According to r2SCAN+rVV10, the reaction Si-O + HF → Si-F + H-O of one molecule with one Si-O bond in PSG with a 1:8 P:Si atomic ratio (modeled as Si32P4O74) (at one 1.63 Å bond picked for a low transition state, with the attacked Si bonded to 4 O, and the leaving O to 2 Si at an angle of 127° to the bond) (remark: this method missed its lab check on reaction energies; the glass is a bond-switching model) has a Gibbs free energy of reaction at 25 °C with each gas at 1 bar of -0.01 eV, a Gibbs free energy of reaction at 400 °C with each gas at 1 bar of 0.54 eV and a Gibbs free energy of reaction at 900 °C with each gas at 1 bar of 1.24 eV.
According to r2SCAN+rVV10, the reaction Si-O + H2 → Si-H + H-O of one molecule with one Si-O bond in amorphous Si2N2O (at one 1.64 Å bond picked as typical, with the attacked Si bonded to 1 O and 3 N, and the leaving O to 2 Si at an angle of 157° to the bond) (remark: this method missed its lab check on reaction energies; a learned potential made the glass) has a Gibbs free energy of reaction at 25 °C with each gas at 1 bar of 2.37 eV, a Gibbs free energy of reaction at 400 °C with each gas at 1 bar of 2.84 eV and a Gibbs free energy of reaction at 900 °C with each gas at 1 bar of 3.47 eV.
According to r2SCAN+rVV10, the reaction Si-O + HF → Si-F + H-O of one molecule with one Si-O bond in organosilicate glass (SiCOH) with two methyl groups to three Si (modelled as Si27C18O45H54) (at one 1.64 Å bond picked for a low product, with the attacked Si bonded to 3 O and 1 C, and the leaving O to 2 Si at an angle of 134° to the bond) (remark: this method missed its lab check on reaction energies; the glass is a bond-switching model) has a Gibbs free energy of reaction at 25 °C with each gas at 1 bar of -0.31 eV, a Gibbs free energy of reaction at 400 °C with each gas at 1 bar of 0.23 eV and a Gibbs free energy of reaction at 900 °C with each gas at 1 bar of 0.93 eV.
According to r2SCAN+rVV10, the reaction Si-H + HF → Si-F + H2 of one molecule with one Si-H bond in amorphous Si44N62H26 (a model of SiN:H at 20 at.% H concentration) (at one 1.47 Å bond picked as typical, with the attacked Si bonded to H at 1.47, N at 1.72, N at 1.75 and N at 1.85 Å, and the leaving H to 1 Si) (remark: this method missed its lab check on reaction energies; the glass is a bond-switching model) has a reaction free energy ΔG (T = 25 °C, p = 1 bar for each gas, byproduct desorbed into the gas) of -1.45 eV, a reaction free energy ΔG (T = 400 °C, p = 1 bar for each gas, byproduct desorbed into the gas) of -1.37 eV and a reaction free energy ΔG (T = 900 °C, p = 1 bar for each gas, byproduct desorbed into the gas) of -1.29 eV.
At the r2SCAN+rVV10 level, the reaction Si-O + HF → Si-F + H-O of one molecule with one Si-O bond in borosilicate glass (BSG) with 4 B atoms per 15 Si atoms (Si30B8O72 cell) (at one 1.62 Å bond picked for a low transition state, with the attacked Si bonded to 4 O, and the leaving O to 2 Si at an angle of 130° to the bond) (remark: this method missed its lab check on reaction energies; the glass is a bond-switching model; the attacked bond doesn't fully break) shows a Gibbs free energy of reaction at 25 °C with each gas at 1 bar of 0.64 eV, a Gibbs free energy of reaction at 400 °C with each gas at 1 bar of 1.24 eV and a Gibbs free energy of reaction at 900 °C with each gas at 1 bar of 2.01 eV.
At the r2SCAN+rVV10 level, the reaction Si-O + NH3 → Si-NH2 + H-O of one molecule with one Si-O bond in Al2SiO5 in non-crystalline form (at one 1.61 Å bond picked as typical, with the attacked Si bonded to 4 O, and the leaving O to 1 Si and 1 Al at an angle of 150° to the bond) (remark: this method missed its lab check on reaction energies; a learned potential made the glass; other bonds change too; the search is unsure in glasses with a metal; the attacked bond doesn't fully break) shows a Gibbs free energy of reaction at 25 °C with each gas at 1 bar of 2.11 eV, a Gibbs free energy of reaction at 400 °C with each gas at 1 bar of 2.79 eV and a Gibbs free energy of reaction at 900 °C with each gas at 1 bar of 3.66 eV.
According to r2SCAN+rVV10, the reaction Si-C + HBr → Si-Br + H-C of one molecule with one Si-C bond in hydrogenated amorphous silicon carbonitride (a-SiCN:H, 39 at.% H, Si36N22C28H54 cell) (at one 1.89 Å bond picked for a low transition state, with the attacked Si bonded to 1 H, 2 N and 1 C, and the leaving C to 1 H and 3 Si at angles of 99°, 112° and 124° to the bond) (remark: this method missed its lab check on reaction energies; the glass is a bond-switching model) has a Gibbs free energy of reaction at 25 °C with each gas at 1 bar of -0.16 eV, a Gibbs free energy of reaction at 400 °C with each gas at 1 bar of 0.43 eV and a Gibbs free energy of reaction at 900 °C with each gas at 1 bar of 1.20 eV.
According to r2SCAN+rVV10, the reaction Hf-O + CH3OH → Hf-OCH3 + H-O of one molecule with one Hf-O bond in HfO2 in non-crystalline form (at one 1.92 Å bond picked for a low transition state, with the attacked Hf bonded to 7 O, and the leaving O to 2 Hf at an angle of 113° to the bond) (remark: this method missed its lab check on reaction energies; a learned potential made the glass; other bonds change too; the search is unsure in glasses with a metal; the molecule falls apart with no barrier; the attacked bond doesn't fully break) has a Gibbs free energy of reaction at 25 °C with each gas at 1 bar of 0.33 eV, a Gibbs free energy of reaction at 400 °C with each gas at 1 bar of 1.10 eV and a Gibbs free energy of reaction at 900 °C with each gas at 1 bar of 2.08 eV.
According to r2SCAN+rVV10, the reaction Si-O + H2 → Si-H + H-O of one molecule with one Si-O bond in amorphous carbon-doped silicon oxide (SiCOH) with a methyl/Si molar ratio of unity (represented by Si22C22O33H66) (at one 1.63 Å bond picked for a low transition state, with the attacked Si bonded to 3 O and 1 C, and the leaving O to 2 Si at an angle of 132° to the bond) (remark: this method missed its lab check on reaction energies; the glass is a bond-switching model) has a Gibbs free energy of reaction at 25 °C with each gas at 1 bar of 1.81 eV, a Gibbs free energy of reaction at 400 °C with each gas at 1 bar of 2.28 eV and a Gibbs free energy of reaction at 900 °C with each gas at 1 bar of 2.91 eV.
At the r2SCAN+rVV10 level, the reaction Si-O + NH3 → Si-NH2 + H-O of one molecule with one Si-O bond in OSG network (SiCOH) of composition Si30C10O55H30 with a third as many CH3 groups as silicon atoms (at one 1.62 Å bond picked for a low transition state, with the attacked Si bonded to 4 O, and the leaving O to 2 Si at an angle of 122° to the bond) (remark: this method missed its lab check on reaction energies; the glass is a bond-switching model) shows a Gibbs free energy of reaction at 25 °C with each gas at 1 bar of 0.71 eV, a Gibbs free energy of reaction at 400 °C with each gas at 1 bar of 1.32 eV and a Gibbs free energy of reaction at 900 °C with each gas at 1 bar of 2.07 eV.
According to r2SCAN+rVV10, the reaction Si-O + NH3 → Si-NH2 + H-O of one molecule with one Si-O bond in regular-density glassy SiO2 (structure created by bond switching) (at one 1.63 Å bond picked for a low transition state, with the attacked Si bonded to 4 O, and the leaving O to 2 Si at an angle of 131° to the bond) (remark: this method missed its lab check on reaction energies; the glass is a bond-switching model) has a Gibbs free energy of reaction at 25 °C with each gas at 1 bar of 0.41 eV, a Gibbs free energy of reaction at 400 °C with each gas at 1 bar of 0.99 eV and a Gibbs free energy of reaction at 900 °C with each gas at 1 bar of 1.71 eV.
According to r2SCAN+rVV10, the reaction Al-O + NH3 → Al-NH2 + H-O of one molecule with one Al-O bond in HfAl2O5 in non-crystalline form (at one 1.82 Å bond picked as typical, with the attacked Al bonded to 5 O, and the leaving O to 3 Al at angles of 98° and 132° to the bond) (remark: this method missed its lab check on reaction energies; a learned potential made the glass; other bonds change too; the search is unsure in glasses with a metal; the attacked bond doesn't fully break) has a Gibbs free energy of reaction at 25 °C with each gas at 1 bar of 2.14 eV, a Gibbs free energy of reaction at 400 °C with each gas at 1 bar of 2.81 eV and a Gibbs free energy of reaction at 900 °C with each gas at 1 bar of 3.66 eV.